DFT results

transition-state theory on ωB97M-V//r²SCAN+rVV10 gives the reaction O-H* + Ru(tmm)(CO)3 → O-Ru(CO)3(tmm·H)* (Ru(tmm)(CO)3 = tricarbonyl(trimethylenemethane)ruthenium) at a full inhibitor layer of butyltrihydroxysilane (bound by Si(nBu)(OH)3 → SiC4H11O3* + H*; 2.8 per nm²), less one molecule per cell, on SiOCH model surface of methylated a-SiO2 (2.8 Si-CH3/nm², 1.4 OH/nm²) (1.45 nm² cell, gas at 10 Pa) (remark: not checked against measurements; a higher saddle may lie on the way; a surface atom is drawn up, over an unknown barrier; an unconfirmed saddle; one patch of a glass that a learned potential made; the product can fall back, so it assumes a further step that takes 1 s; the slab may have a lower form; with estimated vibrations) a log10 of the net rate per site in s⁻¹, ignoring competing reactions (150 °C) of -14.3, a log10 of the net rate per site in s⁻¹, ignoring competing reactions (250 °C) of -11.9 and a log10 of the net rate per site in s⁻¹, ignoring competing reactions (350 °C) of -11.8.